{"formula": "Fr2KScI6", "sg": "Fm-3m", "xc": "HISS", "computed lowest direct bandgap [eV]": 4.032}
{"formula": "V4SnN2O", "sg": "P-6m2", "case": "on the lattice of Ti4SnN2O", "xc": "HSE12s", "electronic density of states near the Fermi level (within about 0.2 eV) [states/eV per atom]": 0.517}
{"formula": "ZnGa2SnO6", "sg": "P-3m1", "xc": "rVV10", "isotropic Poisson ratio (VRH)": 0.274}
{"formula": "Ru5Cu3", "sg": "Amm2", "xc": "MACE-MPA-0 (machine-learned potential)", "average volume per atom [Å^3/atom]": 13.1}